According to r²SCAN+rVV10, MgBeZn2O4 (I-42m) has an E_f of -2.26 eV/atom.
At the PET-MAD-S 1.6 (machine-learned potential) level, the Zn-Mg-Al compound Zn₂MgAl₂ (I4/mmm) shows an E_f of -0.04 eV/atom.
At the rVV10 level, ordered MoS₀.₂₅Te₁.₇₅ (P3m1) shows an E_f of -0.25 eV/atom.
At the PBEsol level, manganese gallium selenide (I4̄2m) shows an E_f of -0.49 eV/atom.